When the (02-21) surface of rhombohedral AgAu in R-3m is calculated with r2SCAN, the E_vac − EF is 4.64 eV.

We ran r2SCAN on the (001) surface of orthorhombic La2Pd3Au4 in Fmmm and found that its E_vac − EF is 4.28 eV.

When the (221) surface of tetragonal ScAg2Sn in P4/mmm is calculated with r2SCAN, the E_vac − EF is 4.07 eV.

When the (211) surface of orthorhombic NbV3C2 in Imma is calculated with r2SCAN, the E_vac − EF is 3.45 eV.

When the (011) surface of TiV2C2 in Immm is calculated with r2SCAN, the E_vac − EF is 3.44 eV.

We ran r2SCAN on the (010) surface of monoclinic Ag2Au2In in C2/c and found that its E_vac − EF is 4.53 eV.

When the (102) surface of tetragonal Fe4CoSiB2 in I4/mcm is calculated with r2SCAN, the E_vac − EF is 4.66 eV.

We ran r2SCAN on the (112) surface of tetragonal Ta3W4 in I4/mmm and found that its E_vac − EF is 4.36 eV.

When the (111) surface of rhombohedral Hg4In5Se in R-3m is calculated with r²SCAN+rVV10, the E_vac − EF is 4.07 eV.

When the (10-1) surface of monoclinic La2AuP2O in C2/m is calculated with r2SCAN, the E_vac − EF is 3.21 eV.

We ran LDA on the (100) surface of B19 MoIr in Pmma and found that its E_vac − EF is 5.16 eV.

We ran r2SCAN on the (110) surface of cubic Lu2IrIn in Fm-3m and found that its E_vac − EF is 3.88 eV.